Simulation summary

Task: estimate the r²SCAN result for SnCdNa2S4 (I-4, tetragonal) ([110]–[001] shear strain: +3.38%).
Answer: ΔE vs. the undeformed cell 1.597 meV/atom and shearing stress (τ) 0.568 GPa

Q: What does PBEsol give for Ga3AlP2Sb2 (Cmm2) (+4.5% uniaxial strain along [001], other dimensions held)?
A: The ΔE vs. the undeformed cell is 14.83 meV/atom and the σ_uniaxial (tensile > 0) is 4.391 GPa.